Computed values

| Compound | Symmetry | Theory | Volume [Å³ per atom] |
|---|---|---|---|
| tetragonal Zn₄SSe₂Te | I-42m | Stillinger-Weber (force field) | 23.5 |
| CrB-type ScSi | - | HSE06 hybrid DFT | 18.0 |